Simulation summary

| compound | space group | case | method | remark | result |
|---|---|---|---|---|---|
| zirconium titanium platinum silicide (ZrTi2PtSi4) | Pm | point defect Ag_{Pt}, 1 of 4 replaced | DFT (PBEsol) | - | electronic DOS in a window of about ±0.4 eV centered on the Fermi energy 0.583 states/eV per atom |
| Pb2SnS2Te | P-3m1 | (11-20) surface, 4.3 Å film | LAK | - | calculated minimum direct energy gap 1.794 eV |
| intermetallic Co3Cu4 | Imm2 | (010) slab, 8.9 Å thick layer | DFT (r2SCAN) | - | γ_surf 2.01 J m-2 |
| Nb2Ru | P-3m1 | (10-10) surface, 11.7 Å film | DFT (PBEsol) | - | work function φ 4.00 eV |
| Nb2WSeS5 | Cm | - | r2SCAN+D3(BJ) | - | calculated density 5.691 g/cm³; average nearest-neighbor distance ⟨dNN⟩ 2.432 angstrom; lattice parameter a 15.86 angstrom; b-axis lattice constant 3.342 angstrom; unit-cell parameter c 7.159 angstrom; lattice angle β of the conventional cell 110.5 degrees |
| intermetallic Pt3Pd5 | R-3m | point defect Ni_{Pd} (site 3 of 3), 1 of 20 replaced | hybrid DFT (HSE06) | - | spin polarization near the Fermi level -61.41 %; net spin magnetic moment per cell 16.79 Bohr magnetons; largest single-site spin moment (m_max) 1.509 Bohr magnetons |
| Mg5HfAg4 | P4/mmm | (110) surface, 6.7 Å film | hybrid DFT (HSE06) | - | electronic DOS in a window of about ±0.2 eV centered on the Fermi energy 0.430 states/eV per atom |
| Bi2Sb2S3Se3 | - | point defect P_{Sb} (6-fold site) in a sheet, 1 of 12 replaced | DFT-LDA | doubtful: it includes the strain energy of another functional's geometry | substitution energy 0.36 eV |
| LiCoSO4F | P-1 | neutral H interstitial, 32-atom cell | r2SCAN+rVV10 | - | net spin magnetic moment per cell 11 Bohr magnetons; largest single-site spin moment (m_max) 2.532 Bohr magnetons |
| intermetallic RuAg2Zn5 | C2/m | point defect Ga_{Zn} (next to 4 Ru and 8 Zn), 1 of 20 replaced | DFT (PBEsol) | doubtful: the average over energy may be far from the value at the Fermi level itself, and can even change the other way | electronic DOS in a window of about ±0.4 eV centered on the Fermi energy 0.371 states/eV per atom |
| sodium tungsten oxide (Na2WO4) | R-3 | - | DFT (PBEsol) | - | highest Γ-point phonon frequency of the simulation cell 934.0 cm-1 |
| intermetallic MgAg2Sn | P4/mmm | point defect Sn_{Ag}^×, 32 atoms per supercell | DFT (PBEsol) | - | electronic DOS in a window of about ±0.4 eV centered on the Fermi energy 0.315 states/eV per atom |
| Ge2C | I-4m2 | - | DFT (PBEsol) | - | V/N 15.1 Å³/atom |
| LaBiO2I2 | P4mm | - | GW (G₀W₀@r2SCAN) | - | R at 589 nm 17.26 %; refractive index at 589 nm 2.422; extinction coefficient at 589 nm 0.000; refractive index at 193 nm 2.583; extinction coefficient at 193 nm 1.967 |
| BaSrTiSnO6 | F-43m | - | WC | doubtful: the cell and its end members may not have kept one structure | formation energy referenced to the Fm-3m phases of Ba2TiSnO6 and Sr2TiSnO6 4.742 meV atom⁻¹ |
| Y12SiGeTe6Se4 | C2/m | - | BEEF-vdW | doubtful: it includes the strain energy of another functional's geometry | formation energy referenced to the C2/m phases of Y6SiTe3Se2 and Y6GeTe3Se2 -0.175 meV atom⁻¹ |